Within ωB97M-V/SMD//B3LYP-D4, Ge-Ge bond cleavage by F⁻ in the germanium cluster model GeH<sub>2</sub>(GeH<sub>3</sub>)-GeH<sub>3</sub> in water (6 further explicit waters, etchant at 1 mol/L, direct path with no adduct) (remark: this method missed its lab check; ωB97M-V's barriers for Ge and SiGe are far above those from measured etch rates) is found to have a gas-phase electronic term ΔE‡_gas of the Gibbs energy of activation at 25 °C of 64.6 kJ mol⁻¹, a continuum solvation contribution to the Gibbs energy of activation at 25 °C of 44.2 kJ mol⁻¹, a ZPE correction to the activation free energy at 25 °C of -13.2 kJ mol⁻¹, a thermal enthalpy term in the activation free energy at 25 °C of 3.3 kJ mol⁻¹ and an entropic component of the activation free energy (−TΔS, 25 °C) of 46.7 kJ mol⁻¹. silicon native-oxide cluster Si(OSiH<sub>3</sub>)(SiH<sub>3</sub>)<sub>2</sub>-H: hydrolytic Si-H cleavage by water assisted by H<sub>3</sub>PO<sub>4</sub> in aqueous solution (3 further explicit waters, etchant at 1 mol/L, associative path) was studied in ωB97M-V/SMD//B3LYP-D4 (remark: this method missed its lab check), where its gas-phase electronic term ΔE‡_gas of the Gibbs energy of activation at 25 °C equals 44.6 kJ mol⁻¹, its continuum solvation contribution to the Gibbs energy of activation at 25 °C equals 7.4 kJ mol⁻¹, its ZPE correction to the activation free energy at 25 °C equals -7.3 kJ mol⁻¹, its thermal enthalpy term in the activation free energy at 25 °C equals -2.4 kJ mol⁻¹ and its entropic component of the activation free energy (−TΔS, 25 °C) equals 61.9 kJ mol⁻¹. the aqueous cleavage of the Sn-O bond of Sn(CH3)2(OH)-OSn(OH)2CH3 (a cluster model of a tin-oxo resist) by HF with H3O⁺ (3 further explicit waters, etchant at 1 mol/L, its parts already together, a path on which the metal first binds the new group) was studied in ωB97M-V/SMD//B3LYP-D4 (remark: this method missed its lab check; a lower path may exist; the metal has fewer neighbors than in many solids, so may react far more easily than its film; the metal may hold too few waters; ωB97M-V's barriers on metals are below measured ones; forms with a further bridge, which can be much lower, were left out), where its gas-phase electronic term ΔE‡_gas of the Gibbs energy of activation at 25 °C equals 91.5 kJ mol⁻¹, its continuum solvation contribution to the Gibbs energy of activation at 25 °C equals -47.8 kJ mol⁻¹, its ZPE correction to the activation free energy at 25 °C equals -5.8 kJ mol⁻¹, its thermal enthalpy term in the activation free energy at 25 °C equals 3.3 kJ mol⁻¹ and its entropic component of the activation free energy (−TΔS, 25 °C) equals -9.6 kJ mol⁻¹. the aqueous cleavage of the Si-N bond of Si(OSi(OH)3)(OH)2-NHSiH3 (a cluster model of nitride with silica on it) by H2F3⁻ (3 further explicit waters, etchant at 1 mol/L, associative path) was studied in ωB97M-V/SMD//B3LYP-D4 (remark: this method missed its lab check; ωB97M-V's Si-N barriers are far below those from measured etch rates), where its gas-phase electronic term ΔE‡_gas of the Gibbs energy of activation at 25 °C equals -120.6 kJ mol⁻¹, its continuum solvation contribution to the Gibbs energy of activation at 25 °C equals 61.1 kJ mol⁻¹, its ZPE correction to the activation free energy at 25 °C equals 26.2 kJ mol⁻¹, its thermal enthalpy term in the activation free energy at 25 °C equals -7.5 kJ mol⁻¹ and its entropic component of the activation free energy (−TΔS, 25 °C) equals 74.7 kJ mol⁻¹. Within ωB97M-V/SMD//B3LYP-D4, the aqueous oxidation of the In-P bond of In(OH)2(H2O)-PH2 (a cluster model of InP) by H2O2 (2 further explicit waters, etchant at 1 mol/L, multistep oxidation) (remark: this method missed its lab check; B3LYP-D4 and ωB97M-V disagree, so the saddle may be misplaced; probably too high, as this functional overestimates saddles with a long O-O bond; the metal has fewer neighbors than in many solids, so may react far more easily than its film; the metal may hold too few waters; ωB97M-V's barriers on metals are below measured ones) is found to have a gas-phase electronic term ΔE‡_gas of the Gibbs energy of activation at 25 °C of 185.7 kJ mol⁻¹, a continuum solvation contribution to the Gibbs energy of activation at 25 °C of -38.2 kJ mol⁻¹, a ZPE correction to the activation free energy at 25 °C of -13.9 kJ mol⁻¹, a thermal enthalpy term in the activation free energy at 25 °C of 6.2 kJ mol⁻¹ and an entropic component of the activation free energy (−TΔS, 25 °C) of -16.0 kJ mol⁻¹. Within ωB97M-V/SMD//B3LYP-D4, silicon–carbon bond cleavage by the F⁻ ion in water for SiC or SiCO modeled as the cluster Si(OH)<sub>3</sub>-CH<sub>2</sub>Si(OH)<sub>3</sub> (3 further explicit waters, etchant at 1 mol/L, associative path) (remark: this method missed its lab check) is found to have a gas-phase electronic term ΔE‡_gas of the Gibbs energy of activation at 25 °C of -62.6 kJ mol⁻¹, a continuum solvation contribution to the Gibbs energy of activation at 25 °C of 104.1 kJ mol⁻¹, a ZPE correction to the activation free energy at 25 °C of 16.2 kJ mol⁻¹, a thermal enthalpy term in the activation free energy at 25 °C of -8.1 kJ mol⁻¹ and an entropic component of the activation free energy (−TΔS, 25 °C) of 75.6 kJ mol⁻¹. Within ωB97M-V/SMD//B3LYP-D4, the aqueous cleavage of the Ge-Si bond of GeH(OH)2-SiH3 (a cluster model of SiGe) by F⁻ with NH4⁺ (3 further explicit waters, etchant at 1 mol/L, its parts already together, associative path) (remark: this method missed its lab check; ωB97M-V's barriers for Ge and SiGe are far above those from measured etch rates) is found to have a gas-phase electronic term ΔE‡_gas of the Gibbs energy of activation at 25 °C of 68.1 kJ mol⁻¹, a continuum solvation contribution to the Gibbs energy of activation at 25 °C of 6.7 kJ mol⁻¹, a ZPE correction to the activation free energy at 25 °C of 6.9 kJ mol⁻¹, a thermal enthalpy term in the activation free energy at 25 °C of -2.2 kJ mol⁻¹ and an entropic component of the activation free energy (−TΔS, 25 °C) of 58.0 kJ mol⁻¹. Within ωB97M-V/SMD//B3LYP-D4, the aqueous cleavage of the Ge-Si bond of Ge(SiH3)3-SiH3 (a cluster model of SiGe) by water (helped by NH3) (3 further explicit waters, etchant at 1 mol/L, direct path with no adduct) (remark: this method missed its lab check; ωB97M-V's barriers for Ge and SiGe are far above those from measured etch rates) is found to have a gas-phase electronic term ΔE‡_gas of the Gibbs energy of activation at 25 °C of 157.4 kJ mol⁻¹, a continuum solvation contribution to the Gibbs energy of activation at 25 °C of -31.6 kJ mol⁻¹, a ZPE correction to the activation free energy at 25 °C of 4.0 kJ mol⁻¹, a thermal enthalpy term in the activation free energy at 25 °C of -1.0 kJ mol⁻¹ and an entropic component of the activation free energy (−TΔS, 25 °C) of 57.5 kJ mol⁻¹. the breaking of the Si-N bond in a cluster model of SiCN, Si(OH)<sub>3</sub>-N(CH<sub>3</sub>)SiH<sub>3</sub>, on reaction with F⁻ in the aqueous phase (3 further explicit waters, etchant at 1 mol/L, associative path) was studied in ωB97M-V/SMD//B3LYP-D4 (remark: this method missed its lab check; ωB97M-V's Si-N barriers are far below those from measured etch rates), where its gas-phase electronic term ΔE‡_gas of the Gibbs energy of activation at 25 °C equals -85.5 kJ mol⁻¹, its continuum solvation contribution to the Gibbs energy of activation at 25 °C equals 68.8 kJ mol⁻¹, its ZPE correction to the activation free energy at 25 °C equals 10.5 kJ mol⁻¹, its thermal enthalpy term in the activation free energy at 25 °C equals -9.1 kJ mol⁻¹ and its entropic component of the activation free energy (−TΔS, 25 °C) equals 76.8 kJ mol⁻¹. Within ωB97M-V/SMD//B3LYP-D4, Si-H cleavage by NH<sub>2</sub>O⁻(aq) in Si(SiH<sub>3</sub>)(OH)<sub>2</sub>-H (cluster model for Si) (3 further explicit waters, etchant at 1 mol/L, associative path) (remark: this method missed its lab check; a lower path may exist) is found to have a gas-phase electronic term ΔE‡_gas of the Gibbs energy of activation at 25 °C of 65.0 kJ mol⁻¹, a continuum solvation contribution to the Gibbs energy of activation at 25 °C of 5.6 kJ mol⁻¹, a ZPE correction to the activation free energy at 25 °C of -11.8 kJ mol⁻¹, a thermal enthalpy term in the activation free energy at 25 °C of -3.8 kJ mol⁻¹ and an entropic component of the activation free energy (−TΔS, 25 °C) of 10.3 kJ mol⁻¹. Within ωB97M-V/SMD//B3LYP-D4, the aqueous oxidation of the Si-Si bond of SiH(OSiH3)(SiH3)-SiH3 (a cluster model of silicon's native oxide) by H2SO5 (3 further explicit waters, etchant at 1 mol/L, its parts already together, multistep oxidation) (remark: this method missed its lab check) is found to have a gas-phase electronic term ΔE‡_gas of the Gibbs energy of activation at 25 °C of -0.6 kJ mol⁻¹, a continuum solvation contribution to the Gibbs energy of activation at 25 °C of 56.5 kJ mol⁻¹, a ZPE correction to the activation free energy at 25 °C of -2.3 kJ mol⁻¹, a thermal enthalpy term in the activation free energy at 25 °C of 0.4 kJ mol⁻¹ and an entropic component of the activation free energy (−TΔS, 25 °C) of 54.8 kJ mol⁻¹. H<sub>2</sub>O<sub>2</sub>/F⁻ oxidation of the Ge-Ge bond in GeH(GeH<sub>3</sub>)(OH)-GeH<sub>3</sub>, a cluster model of germanium, in water (3 further explicit waters, etchant at 1 mol/L, its parts already together, one-step oxidation) was studied in ωB97M-V/SMD//B3LYP-D4 (remark: this method missed its lab check; ωB97M-V's barriers for Ge and SiGe are far above those from measured etch rates), where its gas-phase electronic term ΔE‡_gas of the Gibbs energy of activation at 25 °C equals 11.9 kJ mol⁻¹, its continuum solvation contribution to the Gibbs energy of activation at 25 °C equals 84.3 kJ mol⁻¹, its ZPE correction to the activation free energy at 25 °C equals -3.1 kJ mol⁻¹, its thermal enthalpy term in the activation free energy at 25 °C equals -0.5 kJ mol⁻¹ and its entropic component of the activation free energy (−TΔS, 25 °C) equals 56.2 kJ mol⁻¹. Ge–O bond cleavage in Ge(GeH<sub>3</sub>)<sub>3</sub>–OH (germanium cluster model) by HCl in aqueous solution (3 further explicit waters, etchant at 1 mol/L, its parts already together, direct path with no adduct) was studied in ωB97M-V/SMD//B3LYP-D4 (remark: this method missed its lab check; a deeper minimum may come first, from which it would be higher), where its gas-phase electronic term ΔE‡_gas of the Gibbs energy of activation at 25 °C equals -45.1 kJ mol⁻¹, its continuum solvation contribution to the Gibbs energy of activation at 25 °C equals 14.5 kJ mol⁻¹, its ZPE correction to the activation free energy at 25 °C equals 0.1 kJ mol⁻¹, its thermal enthalpy term in the activation free energy at 25 °C equals 0.9 kJ mol⁻¹ and its entropic component of the activation free energy (−TΔS, 25 °C) equals 53.6 kJ mol⁻¹. Within ωB97M-V/SMD//B3LYP-D4, water-induced splitting of the B(OH)<sub>2</sub>-OSi(OH)<sub>3</sub> cluster (borosilicate glass model) at its B-O linkage in aqueous medium (4 further explicit waters, in pure water, associative path) (remark: this method missed its lab check) is found to have a gas-phase electronic term ΔE‡_gas of the Gibbs energy of activation at 25 °C of -5.4 kJ mol⁻¹, a continuum solvation contribution to the Gibbs energy of activation at 25 °C of 0.0 kJ mol⁻¹, a ZPE correction to the activation free energy at 25 °C of 2.8 kJ mol⁻¹, a thermal enthalpy term in the activation free energy at 25 °C of -6.4 kJ mol⁻¹ and an entropic component of the activation free energy (−TΔS, 25 °C) of 64.9 kJ mol⁻¹. the aqueous cleavage of the Si-O bond of Si(CH3)(OH)2-OSiH3 (a cluster model of a low-k organosilicate) by acid hydrolysis with H3O⁺ (1 further explicit water, etchant at 1 mol/L, associative path) was studied in ωB97M-V/SMD//B3LYP-D4 (remark: this method missed its lab check; with so few waters the barrier may be far off), where its gas-phase electronic term ΔE‡_gas of the Gibbs energy of activation at 25 °C equals -71.1 kJ mol⁻¹, its continuum solvation contribution to the Gibbs energy of activation at 25 °C equals 93.2 kJ mol⁻¹, its ZPE correction to the activation free energy at 25 °C equals 11.6 kJ mol⁻¹, its thermal enthalpy term in the activation free energy at 25 °C equals 0.0 kJ mol⁻¹ and its entropic component of the activation free energy (−TΔS, 25 °C) equals 43.9 kJ mol⁻¹. the OH⁻ etching of the Si-H bond of the SiH(CH<sub>3</sub>)<sub>2</sub>-H cluster (model for H-rich SiC or SiCO) in water (3 further explicit waters, etchant at 1 mol/L, associative path) was studied in ωB97M-V/SMD//B3LYP-D4 (remark: this method missed its lab check), where its gas-phase electronic term ΔE‡_gas of the Gibbs energy of activation at 25 °C equals -10.0 kJ mol⁻¹, its continuum solvation contribution to the Gibbs energy of activation at 25 °C equals 29.3 kJ mol⁻¹, its ZPE correction to the activation free energy at 25 °C equals 5.1 kJ mol⁻¹, its thermal enthalpy term in the activation free energy at 25 °C equals -2.2 kJ mol⁻¹ and its entropic component of the activation free energy (−TΔS, 25 °C) equals 53.4 kJ mol⁻¹. Within ωB97M-V/SMD//B3LYP-D4, the aqueous cleavage of the Si-N bond of SiF3-NHSiF3 (a cluster model of silicon nitride) by OH⁻ (3 further explicit waters, etchant at 1 mol/L, associative path) (remark: this method missed its lab check; ωB97M-V's Si-N barriers are far below those from measured etch rates) is found to have a gas-phase electronic term ΔE‡_gas of the Gibbs energy of activation at 25 °C of 122.9 kJ mol⁻¹, a continuum solvation contribution to the Gibbs energy of activation at 25 °C of -42.1 kJ mol⁻¹, a ZPE correction to the activation free energy at 25 °C of -5.6 kJ mol⁻¹, a thermal enthalpy term in the activation free energy at 25 °C of -7.4 kJ mol⁻¹ and an entropic component of the activation free energy (−TΔS, 25 °C) of 16.8 kJ mol⁻¹. Within ωB97M-V/SMD//B3LYP-D4, neutral aqueous hydrolysis of WO<sub>2</sub>(OH)–OWO<sub>2</sub>OH (a cluster mimicking WO<sub>3</sub>) at the W–O bond (no further explicit waters, etchant at 1 mol/L, hydrolysis) (remark: this method missed its lab check; the metal has fewer neighbors than in many solids, so may react far more easily than its film; the metal may hold too few waters; ωB97M-V's barriers on metals are below measured ones; forms with a further bridge, which can be much lower, were left out) is found to have a gas-phase electronic term ΔE‡_gas of the Gibbs energy of activation at 25 °C of -4.6 kJ mol⁻¹, a continuum solvation contribution to the Gibbs energy of activation at 25 °C of 33.2 kJ mol⁻¹, a ZPE correction to the activation free energy at 25 °C of -5.2 kJ mol⁻¹, a thermal enthalpy term in the activation free energy at 25 °C of -2.3 kJ mol⁻¹ and an entropic component of the activation free energy (−TΔS, 25 °C) of 4.4 kJ mol⁻¹. Within ωB97M-V/SMD//B3LYP-D4, the aqueous oxidation of the Si-H bond of Si(SiH3)3-H (a cluster model of silicon) by H2O2 (2 further explicit waters, etchant at 1 mol/L, multistep oxidation) (remark: this method missed its lab check) is found to have a gas-phase electronic term ΔE‡_gas of the Gibbs energy of activation at 25 °C of 137.8 kJ mol⁻¹, a continuum solvation contribution to the Gibbs energy of activation at 25 °C of -32.1 kJ mol⁻¹, a ZPE correction to the activation free energy at 25 °C of -7.6 kJ mol⁻¹, a thermal enthalpy term in the activation free energy at 25 °C of 4.2 kJ mol⁻¹ and an entropic component of the activation free energy (−TΔS, 25 °C) of 39.9 kJ mol⁻¹. Within ωB97M-V/SMD//B3LYP-D4, the Ge(OH)<sub>3</sub>-OSiH<sub>3</sub> + OH⁻ reaction (aqueous, Ge-O cleavage, SiGe oxide cluster model) (4 further explicit waters, etchant at 1 mol/L, associative path) (remark: this method missed its lab check) is found to have a gas-phase electronic term ΔE‡_gas of the Gibbs energy of activation at 25 °C of 23.1 kJ mol⁻¹, a continuum solvation contribution to the Gibbs energy of activation at 25 °C of 12.2 kJ mol⁻¹, a ZPE correction to the activation free energy at 25 °C of -5.3 kJ mol⁻¹, a thermal enthalpy term in the activation free energy at 25 °C of 0.1 kJ mol⁻¹ and an entropic component of the activation free energy (−TΔS, 25 °C) of -1.5 kJ mol⁻¹. Within ωB97M-V/SMD//B3LYP-D4, the aqueous-phase Si-O bond-breaking reaction between the H<sub>2</sub>PO<sub>4</sub>⁻ anion and Si(OH)F<sub>2</sub>-OH (3 further explicit waters, etchant at 1 mol/L, associative path) (remark: this method missed its lab check) is found to have a gas-phase electronic term ΔE‡_gas of the Gibbs energy of activation at 25 °C of 31.6 kJ mol⁻¹, a continuum solvation contribution to the Gibbs energy of activation at 25 °C of -11.7 kJ mol⁻¹, a ZPE correction to the activation free energy at 25 °C of 8.9 kJ mol⁻¹, a thermal enthalpy term in the activation free energy at 25 °C of -3.6 kJ mol⁻¹ and an entropic component of the activation free energy (−TΔS, 25 °C) of 11.9 kJ mol⁻¹. neutral aqueous hydrolysis of Hf(OH)<sub>3</sub>–OHf(OH)<sub>3</sub> (a cluster mimicking HfO<sub>2</sub>) at the Hf–O bond (2 further explicit waters, in pure water, hydrolysis) was studied in ωB97M-V/SMD//B3LYP-D4 (remark: this method missed its lab check; the metal has fewer neighbors than in many solids, so may react far more easily than its film; the metal may hold too few waters; ωB97M-V's barriers on metals are below measured ones; forms with a further bridge, which can be much lower, were left out), where its gas-phase electronic term ΔE‡_gas of the Gibbs energy of activation at 25 °C equals 75.9 kJ mol⁻¹, its continuum solvation contribution to the Gibbs energy of activation at 25 °C equals -20.4 kJ mol⁻¹, its ZPE correction to the activation free energy at 25 °C equals -3.3 kJ mol⁻¹, its thermal enthalpy term in the activation free energy at 25 °C equals -1.7 kJ mol⁻¹ and its entropic component of the activation free energy (−TΔS, 25 °C) equals 2.8 kJ mol⁻¹. aqueous hydrolysis of the silicon–nitrogen bond by H2O in silicon nitride modeled as the Si(NH<sub>2</sub>)<sub>2</sub>(OH)-NHSiH<sub>3</sub> cluster (1 further explicit water, in pure water, associative path) was studied in ωB97M-V/SMD//B3LYP-D4 (remark: this method missed its lab check; ωB97M-V's Si-N barriers are far below those from measured etch rates), where its gas-phase electronic term ΔE‡_gas of the Gibbs energy of activation at 25 °C equals 78.1 kJ mol⁻¹, its continuum solvation contribution to the Gibbs energy of activation at 25 °C equals -56.7 kJ mol⁻¹, its ZPE correction to the activation free energy at 25 °C equals 9.3 kJ mol⁻¹, its thermal enthalpy term in the activation free energy at 25 °C equals -6.9 kJ mol⁻¹ and its entropic component of the activation free energy (−TΔS, 25 °C) equals 50.3 kJ mol⁻¹. Within ωB97M-V/SMD//B3LYP-D4, the aqueous reaction SiF<sub>3</sub>-NHSiH<sub>3</sub> + HF<sub>2</sub>⁻ (Si–N scission, SiN_x cluster model) (6 further explicit waters, etchant at 1 mol/L, associative path) (remark: this method missed its lab check; rough, as its top isn't a saddle; ωB97M-V's Si-N barriers are far below those from measured etch rates) is found to have a gas-phase electronic term ΔE‡_gas of the Gibbs energy of activation at 25 °C of -7.4 kJ mol⁻¹, a continuum solvation contribution to the Gibbs energy of activation at 25 °C of -3.0 kJ mol⁻¹, a ZPE correction to the activation free energy at 25 °C of 0.9 kJ mol⁻¹, a thermal enthalpy term in the activation free energy at 25 °C of 7.2 kJ mol⁻¹ and an entropic component of the activation free energy (−TΔS, 25 °C) of 35.7 kJ mol⁻¹. the aqueous oxidation of the Ge-Ge bond of Ge(OGeH3)(GeH3)2-GeH3 (a cluster model of germanium under its native oxide) by HO2⁻ (3 further explicit waters, etchant at 1 mol/L, multistep oxidation) was studied in ωB97M-V/SMD//B3LYP-D4 (remark: this method missed its lab check; ωB97M-V's barriers for Ge and SiGe are far above those from measured etch rates), where its gas-phase electronic term ΔE‡_gas of the Gibbs energy of activation at 25 °C equals -66.9 kJ mol⁻¹, its continuum solvation contribution to the Gibbs energy of activation at 25 °C equals 85.6 kJ mol⁻¹, its ZPE correction to the activation free energy at 25 °C equals 4.5 kJ mol⁻¹, its thermal enthalpy term in the activation free energy at 25 °C equals 0.5 kJ mol⁻¹ and its entropic component of the activation free energy (−TΔS, 25 °C) equals 56.4 kJ mol⁻¹. Within ωB97M-V/SMD//B3LYP-D4, Si–O bond scission of Si(OH)<sub>2</sub>–O by H<sub>3</sub>PO<sub>4</sub> together with the H<sub>3</sub>O⁺ cation in water, cyclic Si(OH)<sub>2</sub>O(SiH<sub>2</sub>O) (cluster model for strained SiO<sub>2</sub>) (3 further explicit waters, etchant at 1 mol/L, its parts already together, associative path) (remark: this method missed its lab check) is found to have a gas-phase electronic term ΔE‡_gas of the Gibbs energy of activation at 25 °C of -70.0 kJ mol⁻¹, a continuum solvation contribution to the Gibbs energy of activation at 25 °C of 26.0 kJ mol⁻¹, a ZPE correction to the activation free energy at 25 °C of 17.4 kJ mol⁻¹, a thermal enthalpy term in the activation free energy at 25 °C of -4.0 kJ mol⁻¹ and an entropic component of the activation free energy (−TΔS, 25 °C) of 63.7 kJ mol⁻¹. the breaking of the Si-O bond in a cluster model of SiO<sub>2</sub>, Si(OH)<sub>3</sub>-OSiH<sub>3</sub>, by H<sub>3</sub>PO<sub>4</sub> with H<sub>3</sub>O⁺ participation in the aqueous phase (3 further explicit waters, etchant at 1 mol/L, its parts already together, associative path) was studied in ωB97M-V/SMD//B3LYP-D4 (remark: this method missed its lab check; a lower path may exist), where its gas-phase electronic term ΔE‡_gas of the Gibbs energy of activation at 25 °C equals 24.6 kJ mol⁻¹, its continuum solvation contribution to the Gibbs energy of activation at 25 °C equals -30.3 kJ mol⁻¹, its ZPE correction to the activation free energy at 25 °C equals 17.1 kJ mol⁻¹ and its thermal enthalpy term in the activation free energy at 25 °C equals -5.1 kJ mol⁻¹. Within ωB97M-V/SMD//B3LYP-D4, the cleavage by HF in water of the Si-O bond linking Si(CH<sub>2</sub>Cl)(CH<sub>3</sub>)<sub>2</sub> and OSiH<sub>3</sub> in a cluster model of a silylated oxide or low-k film (3 further explicit waters, etchant at 1 mol/L, associative path) (remark: this method missed its lab check) is found to have a gas-phase electronic term ΔE‡_gas of the Gibbs energy of activation at 25 °C of 75.1 kJ mol⁻¹, a continuum solvation contribution to the Gibbs energy of activation at 25 °C of -41.2 kJ mol⁻¹, a ZPE correction to the activation free energy at 25 °C of 11.0 kJ mol⁻¹, a thermal enthalpy term in the activation free energy at 25 °C of -1.3 kJ mol⁻¹ and an entropic component of the activation free energy (−TΔS, 25 °C) of 56.2 kJ mol⁻¹. Ti-O scission by HOAc (aqueous, TiO<sub>2</sub> modeled as the cluster Ti(OH)<sub>3</sub>-OTi(OH)<sub>3</sub>) (3 further explicit waters, etchant at 1 mol/L, a path on which the metal first binds the new group) was studied in ωB97M-V/SMD//B3LYP-D4 (remark: this method missed its lab check; rough, as its top isn't a saddle; B3LYP-D4 and ωB97M-V disagree, so the saddle may be misplaced; the metal has fewer neighbors than in many solids, so may react far more easily than its film; the metal may hold too few waters; ωB97M-V's barriers on metals are below measured ones; forms with a further bridge, which can be much lower, were left out), where its gas-phase electronic term ΔE‡_gas of the Gibbs energy of activation at 25 °C equals 48.7 kJ mol⁻¹, its continuum solvation contribution to the Gibbs energy of activation at 25 °C equals -7.7 kJ mol⁻¹, its ZPE correction to the activation free energy at 25 °C equals 2.6 kJ mol⁻¹, its thermal enthalpy term in the activation free energy at 25 °C equals -4.6 kJ mol⁻¹ and its entropic component of the activation free energy (−TΔS, 25 °C) equals 8.3 kJ mol⁻¹. Within ωB97M-V/SMD//B3LYP-D4, Si-Si bond breaking in SiF<sub>2</sub>-Si by H2O with H<sub>3</sub>PO<sub>4</sub> assistance, edge site, ten-atom Si cage with H termination, (100)-face cluster model, aqueous (3 further explicit waters, etchant at 1 mol/L, associative path) (remark: this method missed its lab check) is found to have a gas-phase electronic term ΔE‡_gas of the Gibbs energy of activation at 25 °C of -10.0 kJ mol⁻¹, a continuum solvation contribution to the Gibbs energy of activation at 25 °C of 25.9 kJ mol⁻¹, a ZPE correction to the activation free energy at 25 °C of 2.7 kJ mol⁻¹, a thermal enthalpy term in the activation free energy at 25 °C of -0.9 kJ mol⁻¹ and an entropic component of the activation free energy (−TΔS, 25 °C) of 61.1 kJ mol⁻¹. the aqueous cleavage of the Si-N bond of Si(NHSiH3)(OH)2-NHSiH3 (a cluster model of silicon nitride) by H2F3⁻ (3 further explicit waters, etchant at 1 mol/L, associative path) was studied in ωB97M-V/SMD//B3LYP-D4 (remark: this method missed its lab check; ωB97M-V's Si-N barriers are far below those from measured etch rates), where its gas-phase electronic term ΔE‡_gas of the Gibbs energy of activation at 25 °C equals -10.2 kJ mol⁻¹, its continuum solvation contribution to the Gibbs energy of activation at 25 °C equals -15.8 kJ mol⁻¹, its ZPE correction to the activation free energy at 25 °C equals 16.8 kJ mol⁻¹, its thermal enthalpy term in the activation free energy at 25 °C equals -3.4 kJ mol⁻¹ and its entropic component of the activation free energy (−TΔS, 25 °C) equals 63.1 kJ mol⁻¹. Si-Si bond breaking in SiH<sub>2</sub>-Si by H2O with H<sub>3</sub>PO<sub>4</sub> assistance, edge site, ten-atom Si cage with H termination, (100)-face cluster model, aqueous (3 further explicit waters, etchant at 1 mol/L, direct path with no adduct) was studied in ωB97M-V/SMD//B3LYP-D4 (remark: this method missed its lab check), where its gas-phase electronic term ΔE‡_gas of the Gibbs energy of activation at 25 °C equals 81.6 kJ mol⁻¹, its continuum solvation contribution to the Gibbs energy of activation at 25 °C equals -7.7 kJ mol⁻¹, its ZPE correction to the activation free energy at 25 °C equals -3.4 kJ mol⁻¹, its thermal enthalpy term in the activation free energy at 25 °C equals 0.3 kJ mol⁻¹ and its entropic component of the activation free energy (−TΔS, 25 °C) equals 57.5 kJ mol⁻¹.